Calculated properties

Crystal; Space group; Theory; Result
trigonal Bi5SbS4Te5; P3m1; PET-OMat-S+D3(BJ) (machine-learned potential); lowest optical phonon at the zone centre (negative if imaginary) 15.46 cm⁻¹
C16H11IO; P1; DFT-LDA; calculated band gap 1.98 eV